Computed values

When helium trapped by the ruthenium vacancy in tetragonal Ru$_{2}$Al$_{3}$ (space group I4/mmm) is calculated with PBEsol on rescaled r²SCAN geometries (remark: not checked against measurements), the log10 of the vacancies per host atom needed to trap half of the He (100 °C) is -36.7, the log10 of the vacancies per host atom needed to trap half of the He (400 °C) is -20.6 and the log10 of the vacancies per host atom needed to trap half of the He (800 °C) is -13.1.
We ran DFT-r2SCAN on helium trapped by the nitrogen vacancy in orthorhombic MoN (molybdenum mononitride) (space group Pnma) (remark: not checked against measurements) and found that its log10 of the vacancies per host atom needed to trap half of the He (100 °C) is -10.6, its log10 of the vacancies per host atom needed to trap half of the He (400 °C) is -6.4 and its log10 of the vacancies per host atom needed to trap half of the He (800 °C) is -4.4.
When He trapped at a vacancy of Ti in TiC (space group Fm-3m) is calculated with r²SCAN+rVV10 on rescaled r²SCAN geometries (remark: not checked against measurements; the lone vacancy reconstructs, with host C displaced off the lattice sites), the log10 of the vacancies per host atom needed to trap half of the He (100 °C) is -45.3, the log10 of the vacancies per host atom needed to trap half of the He (400 °C) is -24.9 and the log10 of the vacancies per host atom needed to trap half of the He (800 °C) is -15.5.